First-principles data

SevenNet-l3i5 (machine-learned potential) gives a free-standing 2D crystal of GaBCO (on the lattice of AlBCO) a frequency of the lowest Γ-point optical mode (negative values denote imaginary frequencies) of 67.39 1/cm.
LDA gives ZrO2 (space group Pbcn) an average electron effective mass of 1.37 m_0.
PBEsol predicts that Fe₄Co₃Pt (space group Cmmm) (-1% uniaxial strain along [010]) has an electronic density of states near the Fermi level (within about 0.2 eV) of 0.896 states/eV per atom, a spin polarisation near the Fermi level of -56.55 %, a largest on-site spin moment of 2.706 Bohr magnetons, an elastic strain energy of 0.496 meV/atom and an applied uniaxial stress (σ > 0 for tension) of -1.417 GPa.
r2SCAN predicts that Ba₂FeNbO₆ (space group P4/mmm) (remark: not the ground state) has a lattice parameter a of 4.033 angstrom, a c-axis length of 8.268 angstrom, a crystallographic density D_x of 6.412 g/cm^3, a ⟨d_NN⟩ of 2.150 angstrom, a shortest Nb nearest-neighbour distance of 1.959 angstrom and a maximum first-shell bond length around niobium of 2.017 angstrom.